DFT results

alpha-Al2O3 [R-3c], Ta on Al's site, net spin 0 μB at charge +2 and 1 μB at charge +1
functional: DD-r2SCAN
remark: such values missed their lab check
0 K emission peak width (FWHM) for capture of a VBM hole by the +1 charge state: 0.76 eV